the aqueous oxidation of the Si-Ge bond of SiH2F-GeH3 (a cluster model of SiGe) by HO2⁻, 3 further explicit waters, etchant at 1 mol/L, multistep oxidation
functional: B3LYP-D4/C-PCM
remark: this method missed its lab check; another path, with a much lower barrier, may be taken instead; ωB97M-V's barriers for Ge and SiGe are far above those from measured etch rates
Gibbs energy change at 25 °C on going from the structure at the foot of the ωB97M-V barrier to the one at its top: 22.2 kJ mol⁻¹

amorphous Ga-Zn-O with Ga:Zn = 5:1, Ga atom (bonded to 4 O; 3.94 Å from the defect) at an O vacancy holding one H (charge -1; as H on metal; the missing O was bonded to 3 Ga; nearest metals Ga at 1.5 Å, Ga at 1.7 Å, Ga at 1.9 Å, Ga at 3.3 Å and Ga at 3.5 Å)
functional: r²SCAN
remark: not checked against measurements; a learned potential made the glass; metals trap two of the electrons, and in HSE06 such forms are almost never as stable as charge +1; without the cell's charged background, about 0.2 eV higher per unit of positive charge; with the core hole its sign may differ
initial-state ΔBE(Ga 1s) vs. the Ga mean in the defect-free film: -0.53 eV
initial-state Ga 1s core-level binding energy shift relative to the same atom in the defect-free structure: 0.08 eV

amorphous Si2N2O with 1.7 NH2, 3.4 OH and 3.4 NH per nm², reaction O-H* + Ru(EtCp)2 → O-Ru(EtCp)* + EtCpH (Ru(EtCp)2 = bis(ethylcyclopentadienyl)ruthenium), 1.18 nm² cell
functional: HSE06-D3(BJ)//r2SCAN+rVV10
remark: not checked against measurements; its edge-sharing tetrahedra may be unusually reactive; one patch of a glass that a learned potential made; the slab has a lower form
E(adsorbed products) − E(separated reactants): 0.58 eV
reaction energy including product desorption, relative to the separated reactants: 2.13 eV
ΔE, separated reactants → separated products, annealed surface: 2.05 eV
desorption energy E_des of the gas-phase product: 1.55 eV

wurtzite ZnO (P6₃mc, hexagonal), nitrogen at the oxygen position (NO), net spin 2 μB at charge +1 and 1 μB at charge 0
functional: r2SCAN + one-dimensional multiphonon theory with HSE06 coupling
remark: one charge is never the lowest (negative U); one charge would lose its carrier to a band; near or past the s-wave limit, so it only shows fast capture; such values missed their lab check badly, and real capture can be far faster
direct non-radiative multiphonon capture cross-section for holes at room temperature, defect initially in charge state 0: 3.8e-17 cm²